Q: What does HSE06 give for Sn4In2Ir4Ba in I-42m?
A: The calculated least direct gap is 0.58 eV, the calculated band gap with spin-orbit coupling is 0.16 eV and the calculated least direct gap with spin-orbit coupling is 0.42 eV.